CoSi (space group Pnma), +1.2% equibiaxial strain in (001)
functional: r²SCAN
electronic density of states near the Fermi level (within about 0.2 eV): 0.557 states/eV per atom
total energy per atom referenced to zero strain: 3.799 meV per atom
mean biaxial stress (tension positive): 4.256 GPa

NiAl2 (space group Cmcm)
functional: LDA (VWN)
electronic density of states near the Fermi level (within about 0.2 eV): 0.429 states/eV per atom

V6IrCo (space group Pm-3)
functional: PBEsol
electronic density of states near the Fermi level (within about 0.2 eV): 0.785 states/eV per atom

HfTe4 (space group P4/mcc)
functional: r²SCAN
electronic density of states near the Fermi level (within about 0.2 eV): 0.169 states/eV per atom
Voigt–Reuss–Hill shear modulus: 23.74 GPa
VRH Young's modulus: 56.41 GPa
elastic stiffness c11: 76.19 GPa
elastic stiffness c12: 17.00 GPa
elastic stiffness c13: 2.09 GPa